Simulation summary

Formula; Space group; Case; Method; Remark; Result
AlMn3Pt4; #229; in the Ni4Mn3Al lattice; PBE; -; "density of states within about 0.2 eV of the Fermi level 1.029 states/eV per atom; spin polarisation near the Fermi level -41.30 %; largest spin moment on one atom 3.125 μB"
PtTiHfSe6; #156; (0001) plane strained biaxially by +4.5%; LDA; doubtful; density of states within about 0.2 eV of the Fermi level 0.312 states/eV per atom
NiHfSi2; #51; -; r²SCAN; -; density of states within about 0.2 eV of the Fermi level 0.364 states/eV per atom
MoTiTe4; #187; (0001) plane strained biaxially by -3%; rev-vdW-DF2; -; strain normal to the (0001) plane 2.815 %
B6N3AsP2; #8; (001) plane strained biaxially by +3%; PBEsol; -; "lattice constant a 15.66 Å; lattice constant b 2.981 Å; lattice constant c 4.796 Å; density 3.616 g/cm³; mean distance to the nearest neighbour 1.702 Å; shortest distance from B to its first shell of neighbours 1.575 Å"
lithium osmate; #167; -; PBEsol; -; density of states within about 0.2 eV of the Fermi level 0.547 states/eV per atom
ZnMgSe2; #160; -; PBE; -; theoretical band gap 1.6 eV
Cu2Li2NCl; #71; (010) in-plane biaxial strain of +1.5%, no out-of-plane cell relaxation; PBEsol; doubtful; electron effective mass 0.66 electron masses
HfTaNb4N6; P3m1; -; MACE-MPA-0 (machine-learned potential); -; "elastic constant C44 120.2 GPa; Poisson's ratio (Hill average) 0.309; longitudinal speed of sound in a polycrystal 7.646 km/s; transverse speed of sound in a polycrystal 4.022 km/s; elastic Debye temperature 601.2 K"
BeBr2; Ibam; +3% uniaxial strain along [001]; PBE+D3(BJ); -; "longest distance from Br to its first shell of neighbours 2.198 Å; mean transverse strain -0.549 %"
LuAl5; P6/mmm; -; PBE; -; volume 19 Å³ per atom
GaAlIn2O6; #146; (0001) in-plane biaxial strain of -3%, no out-of-plane cell relaxation; PBE; -; "lowest optical phonon at the zone centre (negative if imaginary) 144.4 cm⁻¹; mean electronic relative permittivity 4.275; long-wavelength refractive index (mean over directions) 2.068; birefringence (extraordinary less ordinary index) -0.048"
PdMnSbBi; #156; (0001) plane strained biaxially by -0.75%; PET-OMat-S (machine-learned potential); -; volume 22 Å³ per atom
AgYOS; #160; -; SevenNet-0 (machine-learned potential); -; "elastic constant C44 13.74 GPa; Poisson's ratio (Hill average) 0.385; longitudinal speed of sound in a polycrystal 4.090 km/s; transverse speed of sound in a polycrystal 1.768 km/s; elastic Debye temperature 228.7 K"
Zn2SeTe; #156; -; PBE; -; bulk modulus 48 GPa
WHfLi2O6; #5; -; LDA; -; theoretical smallest direct gap 3.412 eV